(110) IrV₃ surface in Fm3̄m, d_slab = 10.5 Å; HSE06 (remark: doubtful: it includes the strain energy of another functional's geometry); E_surf 3.21 J m-2
(001) Co₂Fe₃Pt₄ surface in C2/m, d_slab = 15.0 Å; r2SCAN (remark: doubtful: it includes the strain energy of another functional's geometry); E_surf 2.12 J m-2
Ta3Mo in Imma, (110) surface, 7.9 Å film; PET-OMAD-S (machine-learned potential); E_surf 2.92 J m-2
BaIrSbO6 in P312, (11-20) surface, 5.3 Å film; GAM (remark: doubtful: it includes the strain energy of another functional's geometry); E_surf 0.68 J m-2